| Crystal | Symmetry | System | Theory | Remark | Shortest Sb–X distance (X in the first shell) [Å] |
|---|---|---|---|---|---|
| Sb2Te3 | R-3c | -2% uniaxial strain along [1-100] | DFT (r2SCAN) | doubtful: the cells may differ in a second way, such as a distortion that only some of them made, so their differences needn't come from the stated change | 2.872 |